First-principles data

Y2Pd3AgAl4 [C222], gold dopant on a palladium site (4-fold site), 1 in 9; PET-MAD-S 1.6 (machine-learned potential); substitution energy E_sub 0.16 eV
AgCuHgGeSe4 [I-4], cadmium dopant on a mercury site, 1 in 4; MACE-MPA-0 (machine-learned potential); substitution energy E_sub -0.77 eV
In3GaAl2As6 [Cm], Sn substituting for In (site 2 of 3), 1 in 9; DFT-LDA (remark: doubtful: it includes the strain energy of another functional's geometry); substitution energy E_sub 1.03 eV
Co4AsSb3 [Pmm2], Sn substituting for As, 1 in 4; PET-OMAD-S (machine-learned potential); substitution energy E_sub 0.06 eV
CoSn2 [I4/mcm], gallium dopant on a cobalt site, 1 in 8; vdW-DF2 (remark: doubtful: it includes the strain energy of another functional's geometry); substitution energy E_sub 0.09 eV
Ca2Pd4AlGe3 [P-4m2], lead dopant on an aluminum site, 1 in 4; PET-OMAD-S (machine-learned potential); substitution energy E_sub 1.20 eV
Ba2Mg4Sn3Sb [P-4m2], silicon dopant on an antimony site, 1 in 4; r2SCAN meta-GGA; substitution energy E_sub 1.19 eV
SrCu2O3 [Cmmm], Ag substituting for Cu, 1 in 12; r2SCAN meta-GGA; substitution energy E_sub 1.39 eV
HgZnSTe [P63mc], selenium dopant on a tellurium site, 1 in 8; r2SCAN meta-GGA; substitution energy E_sub -0.37 eV
IrRh3 [I4/mmm], manganese dopant on a rhodium site (site 1 of 2), 1 in 24; r2SCAN meta-GGA (remark: doubtful); substitution energy E_sub -0.90 eV
Sr2Pt3Sn [R-3m], lanthanum dopant on a strontium site, 1 in 8; HSE06 hybrid DFT; substitution energy E_sub -0.60 eV
beta-Mn-type Mo3Al2C, germanium dopant on a carbon site, 1 in 4; r2SCAN meta-GGA; substitution energy E_sub 2.05 eV
Mg2InCr3S8 [R-3m], P substituting for S (next to 3 Cr and 1 Mg), 1 in 16; PET-OMat-S (machine-learned potential) (remark: not the ground state); substitution energy E_sub 1.76 eV
TaMn4Rh [F-43m], vanadium dopant on a manganese site, 1 in 16; MS2 (remark: doubtful: it includes the strain energy of another functional's geometry); substitution energy E_sub -0.38 eV
Zr5Te4 [I4/m], sodium dopant on a zirconium site (12-fold site), 1 in 15; PET-OMat-S (machine-learned potential); substitution energy E_sub 1.80 eV
β-MoB2 [R-3m], Ga substituting for Mo, 1 in 8; BEEF-vdW; substitution energy E_sub 3.34 eV
RhIn2S4 [Imma], chlorine dopant on a sulfur site (next to 3 In and 1 Rh), 1 in 16; GGA-PBEsol; substitution energy E_sub -0.19 eV
Bi2Te3-type In2Te3, tin dopant on an indium site, 1 in 14; r2SCAN meta-GGA (remark: doubtful: it includes the strain energy of another functional's geometry); substitution energy E_sub 0.21 eV
Sn4Ge9Si3 [P1], P substituting for Ge (site 7 of 9), 1 in 18; r2SCAN meta-GGA (remark: doubtful); substitution energy E_sub 0.26 eV
Ga6AsSb5 [R3], aluminum dopant on a gallium site (site 4 of 4), 1 in 12; r2SCAN meta-GGA; substitution energy E_sub -0.04 eV
Cu2HgI4 [P-42m], indium dopant on a mercury site, 1 in 4; r2SCAN meta-GGA; substitution energy E_sub -0.05 eV
Al2B3As3Sb2 [C2], germanium dopant on an aluminum site (site 2 of 2), 1 in 10; r2SCAN meta-GGA; substitution energy E_sub 1.51 eV
SnGe3S2Te2 [Pm], Al substituting for Ge (next to 1 S), 1 in 12; PET-OMAD-S (machine-learned potential); substitution energy E_sub -0.68 eV
MgPb3S4 [C2/m], antimony dopant on a magnesium site, 1 in 6; TM (remark: doubtful); substitution energy E_sub 2.78 eV